[r2SCAN+D3(BJ)] FeSr2O3Cl (P4/nmm, tetragonal): formation energy = -2.67 eV per atom
[PET-MAD-S 1.6 (machine-learned potential)] Ga2In2SeTe3 (Fmm2, orthorhombic): volume = 29.8 Å³ per atom
[PBEsol] Ga2AlB2Sb5 (R3m): formation energy = 0.24 eV per atom
[PET-OMat-S (machine-learned potential)] Pt3PdLa4Si4 (P1, triclinic), P1 order: formation energy = -1.10 eV per atom
[PBEsol] CuGeP2 (Ama2, orthorhombic): density of states within about 0.4 eV of the Fermi level = 0.328 states/eV per atom, energy relative to the I-42d order = 1.422 meV/atom
[PBEsol+DMFT] Co2WSi2 (I4/mmm): largest lasting moment of a d shell in the paramagnet = 0.154 μB, largest instantaneous moment of a d shell = 1.331 μB, mass enhancement of the quasiparticles = 1.222
[r2SCAN] ordered W0.75Mo0.25O3 (Pmm2, orthorhombic), +0.5% biaxial strain in the (010) plane (remark: doubtful): hole mass (harmonic mean over directions) = 1.611 m_e
[r2SCAN] Al4Ga3In3P6As4 (Cm, monoclinic), on the lattice of In3Ga3Al4P6Sb4: mean distance to the nearest neighbour = 2.500 Å, mean distance from the As site to its 4 nearest neighbours = 2.569 Å